## Ba1 O3 Zn2 in Immm
r2SCAN (on a learned potential's structures, which DFT didn't relax again where its forces were small, with any size correction from that potential's own relaxations) results
hydrogen interstitial migration energy for three-dimensional diffusion: 0.74 eV

## Al2 Ni1 Ru1 in Fm-3m
DFT-r2SCAN results
B_0: 200 GPa

## S1 Sc1 Se1 in C2/m
DFT-HSE06 results
computed minimum direct energy gap: 1.92 eV
computed fundamental gap including spin–orbit effects: 1.85 eV

## La4O4Te in I4/mmm
r2SCAN+D4 results
density: 5.71 g cm⁻³
energy above the lowest-energy combination of other phases: 16 meV/atom
density of states at the Fermi level: 0.27 per eV per atom

## Ca3 Mn1 N3 in Cmcm
DFT-HSE06 results
computed energy gap: 1.54 eV

## YSc2O4 in Pnma
DFT-r2SCAN results
enthalpy of formation: -3.61 eV per atom

## CoAlO3 in C2/m
DFT-r2SCAN results
volume per atom: 9.3 Å³ per atom

## O12 Ti1 V4 in P213
r2SCAN+U results
volume per atom: 15.8 Å³ per atom